Calculated properties

NaAl2SnP3 (R3m) was studied in r2SCAN+rVV10, where its elastic shear modulus equals 28 GPa and its elastic modulus equals 72 GPa.
Within DFT-HSE06, Nd₄PoTe₅ (#26) (remark: 4f levels left out) is found to have a calculated Eg^dir of 0.36 eV.
the InAl₃P₄ (100) surface (#26) was studied in DFT-r2SCAN, where its surface energy γ equals 0.91 J/m2.
Within DFT-r2SCAN, Sc3NbO (Pm-3m) is found to have a bulk elastic modulus of 106 GPa.
Within r2SCAN+rVV10, Al₂Ge₅O₁₃ (#2) is found to have a theoretical density of 5.73 g/cm3, an energy relative to competing phases of 28 meV/atom and an atomisation energy per atom of 5.48 eV/atom.
Lu₈Hf₃Se₁₈ (#5) (element: Se) was studied in r2SCAN+D4, where its surface selenium vacancy formation energy equals 4.19 eV.
the LiTaTe₂ (101̄1) surface (#194) was studied in r2SCAN+rVV10, where its surface energy γ equals 0.69 J/m2.
Within DFT-r2SCAN, MgMo₆O₁₂ (#148) is found to have a mean atomic volume of 11.9 Å³ per atom.
Within DFT-r2SCAN, dolomite (CaMg(CO₃)₂) is found to have a bulk elastic modulus of 99 GPa. Experiment gives it a bulk modulus of 94.9 GPa (dolomite).
MoTeO₆ (#14) was studied in DFT-r2SCAN, where its formation energy equals -1.49 eV/atom.
Within DFT-r2SCAN, MgAs₂O₄ (#135) is found to have a formation energy of -1.82 eV/atom.
SrMg2N2 (P-3m1) was studied in r2SCAN+rVV10, where its net magnetic moment μ equals 0.00 μB per atom.
Within DFT-PBEsol, Hf₆OsTe₂ (#189) is found to have a mean surface energy of the equilibrium morphology of 1.45 J/m2, a largest {hkl} Wulff area fraction of 56 %, an equilibrium morphology flatness of 1, a crystal elongation from the Wulff construction of 1.35, a sphericity of the equilibrium crystal shape of 0.93 and a formation energy of a 5 nm nanoparticle of -0.243 eV/atom.
CaFe4Ga2 (P42/mnm) was studied in DFT-r2SCAN, where its net magnetic moment μ equals 1.44 μB per atom.
Within DFT-r2SCAN, FeNi₂B (#62) is found to have a formation energy of -0.20 eV/atom.
Within DFT-r2SCAN, Y₂ScSi₂ (#62) is found to have an elastic shear modulus of 43 GPa and an elastic modulus of 109 GPa.
Within r2SCAN+D4, SbAsOSeS (P21/c) is found to have a formation energy of -0.58 eV/atom.
Ba₄Nb₉HO₁₆ (#65) was studied in DFT-r2SCAN, where its mean atomic volume equals 13.4 Å³ per atom.
K₁₂Zn₅GeS₁₂ (#1) was studied in DFT-HSE06, where its net magnetic moment μ equals 0.00 μB per atom.
Within DFT-r2SCAN, Hf5As4 (C2/m) is found to have a net magnetic moment μ of 0.00 μB per atom.
Within DFT-r2SCAN, Rb₃SrIO₆ (#167) is found to have a mean atomic volume of 19.1 Å³ per atom.
GaSe (#12) was studied in r2SCAN+rVV10, where its calculated band gap equals 1.70 eV. In experiments on GaSe (phase not stated), the band gap is 2.01 eV.
AgTaS₃ (#63) was studied in r2SCAN+rVV10, where its formation energy equals -0.81 eV/atom.
the DyPt₃Si₂ (101̄) surface (#12) was studied in DFT-r2SCAN, where its surface energy γ equals 1.52 J/m2.
A Li atom occupying a Zn lattice site in CdZnTe₂ (#122) was studied in a hydrogen-like model (on r2SCAN's band mass) (remark: a hydrogen-like estimate), where its energy separation between the deepest defect level and the nearest band edge equals 0.05 eV and its dopant acceptor level above the VBM equals 0.05 eV.
Within DFT-r2SCAN, ScCoRhIn (#216) is found to have a formation energy of -0.55 eV/atom.
Zn₁₉Ge(CN₂)₂₀ (#1) was studied in DFT-r2SCAN, where its formation energy equals -0.12 eV/atom.
Within r2SCAN+rVV10, β-SO3 (P21/c) is found to have a hole self-trapping energy of 1.14 eV and a STH level depth of 2.85 eV.
B₁₅PN₁₆ (#5) was studied in HSE06+D3, where its mean atomic volume equals 9.0 Å³ per atom.
K2MgAu9 (P2/m) was studied in DFT-r2SCAN, where its formation energy equals -0.32 eV/atom.
Within r2SCANh, NaSr₄GeSe₄ (#81) is found to have a formation energy of -1.92 eV/atom.
Within DFT-HSE06, CuAlP₂Se₆ (#146) is found to have a calculated band gap of 2.27 eV.